{"formula": "isolated slab with 6 metal-atom layers built from bulk ferroelectric Pca21 HfO2 in the (001) orientation", "case": "polar axis c, 1×2 cell, with 2 × (OH⁻ added on the positive face and H⁺ added on the negative face), doped with 1 Ta for Hf and 1 N for O per 52 Å² cell, dopants in the outermost cation layer at the polarization's positive face", "xc": "LDA on r2SCAN+rVV10 geometries", "remark": "the same calculation in r2SCAN+rVV10 missed its lab check; includes a lasting rearrangement of the host", "segregation energy from the film's middle (negative if favorable) [eV per Ta]": -1.1}